formula	system	method	remark	log10(k$_{1}$/s⁻¹), forward step, T = 200 °C	log10(k$_{1}$/s⁻¹), forward step, T = 300 °C	log10(k$_{1}$/s⁻¹), forward step, T = 400 °C	log10 k$_{b}$ (s⁻¹ per site, unit coverages) at 300 °C
surface reaction CH$_{2}$C(O)CHC(CH$_{2}$)O_ads → CH$_{2}$C(O)CHC(CH)O_ads + H_ads on Rh(111) with 6.0 × 10¹⁴ cm⁻² of preadsorbed O	1.01 nm² of surface per periodic cell	harmonic transition-state theory on rev-vdW-DF2	this method missed its lab check on clean surfaces' barriers	1.2	3.4	5.0	10.4